Calculated properties

Task: estimate the G₀W₀@r2SCAN (with r2SCAN's spin-orbit coupling added) result for LiTlCdSe3 (Cm, monoclinic).
Answer: calculated least direct gap by G0W0 with spin-orbit coupling 1.59 eV and calculated excess of the least direct gap over the band gap by G0W0 with spin-orbit coupling 0.00 eV

Q: What does G₀W₀@r2SCAN (with r2SCAN's spin-orbit coupling added) give for 8H-ZnS (P63mc, hexagonal)?
A: The calculated least direct gap by G0W0 with spin-orbit coupling is 3.73 eV and the calculated excess of the least direct gap over the band gap by G0W0 with spin-orbit coupling is 0.00 eV.

Task: estimate the G₀W₀@r2SCAN (with r2SCAN's spin-orbit coupling added) result for Rb2(SH)I (P21/m, monoclinic).
Answer: calculated least direct gap by G0W0 with spin-orbit coupling 5.97 eV and calculated excess of the least direct gap over the band gap by G0W0 with spin-orbit coupling 0.00 eV

Task: estimate the G₀W₀@r2SCAN (with r2SCAN's spin-orbit coupling added) result for MgZrO3 (R-3, rhombohedral).
Answer: calculated least direct gap by G0W0 with spin-orbit coupling 7.04 eV and calculated excess of the least direct gap over the band gap by G0W0 with spin-orbit coupling 0.01 eV

Q: What does G₀W₀@r2SCAN (with r2SCAN's spin-orbit coupling added) give for Ca2YBiO6 (P21/c, monoclinic)?
A: The calculated least direct gap by G0W0 with spin-orbit coupling is 4.55 eV and the calculated excess of the least direct gap over the band gap by G0W0 with spin-orbit coupling is 0.12 eV.

Q: What does G₀W₀@r2SCAN (with r2SCAN's spin-orbit coupling added) give for Ag2ZnSiSe4 (I-4, tetragonal)?
A: The calculated least direct gap by G0W0 with spin-orbit coupling is 2.08 eV and the calculated excess of the least direct gap over the band gap by G0W0 with spin-orbit coupling is 0.00 eV.

Q: What does G₀W₀@r2SCAN (with r2SCAN's spin-orbit coupling added) give for K3GaSe3 (P21/c, monoclinic)?
A: The calculated least direct gap by G0W0 with spin-orbit coupling is 4.07 eV and the calculated excess of the least direct gap over the band gap by G0W0 with spin-orbit coupling is 0.07 eV.

Task: estimate the G₀W₀@r2SCAN (with r2SCAN's spin-orbit coupling added) result for Ag2HgSnSe3S (Cm).
Answer: calculated least direct gap by G0W0 with spin-orbit coupling 0.36 eV and calculated excess of the least direct gap over the band gap by G0W0 with spin-orbit coupling 0.02 eV

Q: What does G₀W₀@r2SCAN (with r2SCAN's spin-orbit coupling added) give for Ga4SnSb2Te (I-42m, tetragonal)?
A: The calculated least direct gap by G0W0 with spin-orbit coupling is 0.54 eV and the calculated excess of the least direct gap over the band gap by G0W0 with spin-orbit coupling is 0.00 eV.

Q: What does G₀W₀@r2SCAN (with r2SCAN's spin-orbit coupling added) give for TeSe2 (C2)?
A: The calculated least direct gap by G0W0 with spin-orbit coupling is 1.13 eV and the calculated excess of the least direct gap over the band gap by G0W0 with spin-orbit coupling is 0.05 eV.

Q: What does G₀W₀@r2SCAN (with r2SCAN's spin-orbit coupling added) give for ordered ZnTe0.2Se0.8 (R3m, rhombohedral)?
A: The calculated least direct gap by G0W0 with spin-orbit coupling is 1.47 eV and the calculated excess of the least direct gap over the band gap by G0W0 with spin-orbit coupling is 0.00 eV.

Q: What does G₀W₀@r2SCAN (with r2SCAN's spin-orbit coupling added) give for RbAg3Te2 (C2/m)?
A: The calculated least direct gap by G0W0 with spin-orbit coupling is 1.04 eV and the calculated excess of the least direct gap over the band gap by G0W0 with spin-orbit coupling is 0.00 eV.

Q: What does G₀W₀@r2SCAN (with r2SCAN's spin-orbit coupling added) give for Zn3Ta2O8 (C2/c, monoclinic)?
A: The calculated least direct gap by G0W0 with spin-orbit coupling is 5.85 eV and the calculated excess of the least direct gap over the band gap by G0W0 with spin-orbit coupling is 0.05 eV.

Task: estimate the G₀W₀@r2SCAN (with r2SCAN's spin-orbit coupling added) result for ZrSe2S (P21/m, monoclinic).
Answer: calculated least direct gap by G0W0 with spin-orbit coupling 1.60 eV and calculated excess of the least direct gap over the band gap by G0W0 with spin-orbit coupling 0.11 eV

Q: What does G₀W₀@r2SCAN (with r2SCAN's spin-orbit coupling added) give for Zn2GeTe4 (I-42m)?
A: The calculated least direct gap by G0W0 with spin-orbit coupling is 1.54 eV and the calculated excess of the least direct gap over the band gap by G0W0 with spin-orbit coupling is 0.41 eV.

Task: estimate the G₀W₀@r2SCAN (with r2SCAN's spin-orbit coupling added) result for HgRe2O8 (P-3m1, trigonal).
Answer: calculated least direct gap by G0W0 with spin-orbit coupling 5.75 eV and calculated excess of the least direct gap over the band gap by G0W0 with spin-orbit coupling 0.28 eV

Task: estimate the G₀W₀@r2SCAN (with r2SCAN's spin-orbit coupling added) result for chalcopyrite AgAlS2 (I-42d).
Answer: calculated least direct gap by G0W0 with spin-orbit coupling 3.44 eV and calculated excess of the least direct gap over the band gap by G0W0 with spin-orbit coupling 0.00 eV

Q: What does G₀W₀@r2SCAN give for 8H-SiC?
A: The calculated least direct gap by G0W0 with spin-orbit coupling is 4.21 eV and the calculated excess of the least direct gap over the band gap by G0W0 with spin-orbit coupling is 1.19 eV.

Task: estimate the G₀W₀@r2SCAN result for BeAl2SiN4 (I-42m, tetragonal).
Answer: calculated least direct gap by G0W0 with spin-orbit coupling 5.51 eV and calculated excess of the least direct gap over the band gap by G0W0 with spin-orbit coupling 0.00 eV

Task: estimate the G₀W₀@r2SCAN (with r2SCAN's spin-orbit coupling added) result for beta-AgVO3 (Cm, monoclinic).
Answer: calculated least direct gap by G0W0 with spin-orbit coupling 2.75 eV and calculated excess of the least direct gap over the band gap by G0W0 with spin-orbit coupling 0.03 eV

Task: estimate the G₀W₀@r2SCAN (with r2SCAN's spin-orbit coupling added) result for Tl3VSe4 (I-43m, cubic).
Answer: calculated least direct gap by G0W0 with spin-orbit coupling 2.46 eV and calculated excess of the least direct gap over the band gap by G0W0 with spin-orbit coupling 0.08 eV

Task: estimate the G₀W₀@r2SCAN (with r2SCAN's spin-orbit coupling added) result for SrCa5O6 (P-3m1, trigonal).
Answer: calculated least direct gap by G0W0 with spin-orbit coupling 6.47 eV and calculated excess of the least direct gap over the band gap by G0W0 with spin-orbit coupling 0.38 eV

Task: estimate the G₀W₀@r2SCAN (with r2SCAN's spin-orbit coupling added) result for Ba3(BO3)(PO4) (P63mc).
Answer: calculated least direct gap by G0W0 with spin-orbit coupling 5.86 eV and calculated excess of the least direct gap over the band gap by G0W0 with spin-orbit coupling 0.00 eV

Q: What does G₀W₀@r2SCAN (with r2SCAN's spin-orbit coupling added) give for AgMg2InTe4 (I-42m)?
A: The calculated least direct gap by G0W0 with spin-orbit coupling is 2.20 eV and the calculated excess of the least direct gap over the band gap by G0W0 with spin-orbit coupling is 0.00 eV.